{"formula": "K2BeSiS4", "sg": "C2", "xc": "r²SCAN", "enthalpy of formation [eV/atom]": -1.27}
{"formula": "iodine bromide (IBr)", "sg": "Cmcm, #63", "xc": "r²SCAN+rVV10", "enthalpy of formation [eV/atom]": -0.07, "experimental value": "IBr (Cmc21): formation enthalpy = -10.5 kJ/mol, or -0.0544 eV/atom (298 K)"}
{"formula": "YNiPb", "sg": "Pnma", "xc": "r²SCAN", "enthalpy of formation [eV/atom]": -0.50}
{"formula": "CoMnSc2", "sg": "I4/mmm, #139", "xc": "PBE", "enthalpy of formation [eV/atom]": -0.07}
{"formula": "CsAu4Sb2", "sg": "Cmmm", "xc": "r²SCAN+rVV10", "enthalpy of formation [eV/atom]": -0.19}
{"formula": "Li3Sb3Y2", "sg": "R-3m, #166", "xc": "PBE", "enthalpy of formation [eV/atom]": -0.93}
{"formula": "magnesium iodate (Mg(IO3)2)", "sg": "P-3, #147", "xc": "HSE06+D3", "enthalpy of formation [eV/atom]": -0.79}
{"formula": "LiYZrO4", "sg": "Pmc21", "xc": "r²SCAN", "enthalpy of formation [eV/atom]": -3.26}